First-principles data

With band alignment in G0W0 (on r²SCAN's bands), we obtain for the (0001) surface of CaBi2O6 (space group P-31m) an ionisation energy by G0W0 at the most stable face of 7.43 eV and an electron affinity by G0W0 of 4.51 eV.
Calculations on the (0001) B$_{2}$NaO$_{6}$Ta surface (space group R$\bar{3}$) with band alignment in G0W0 (on r²SCAN's bands) yield an ionisation energy by G0W0 at the most stable face of 7.38 eV and an electron affinity by G0W0 at the most stable face of 0.61 eV.
Calculations on the (0001) AlBiO$_{3}$ surface (space group R$\bar{3}$) with band alignment in G0W0 (on r²SCAN's bands) yield an ionisation energy by G0W0 at the most stable face of 5.83 eV and an electron affinity by G0W0 of 0.99 eV.
Calculations on the (0001) HLu$_{3}$O$_{4}$Se surface (space group R$\bar{3}$m) with band alignment in G0W0 (on r²SCAN's bands) yield an ionisation energy by G0W0 at the most stable face of 3.35 eV and an electron affinity by G0W0 of -0.31 eV.